{"compound": "MgRh3B", "space_group": "C2, #5", "method": "optB86b-vdW", "average DOS within approximately ±0.4 eV of the Fermi level [states/eV per atom]": 0.657}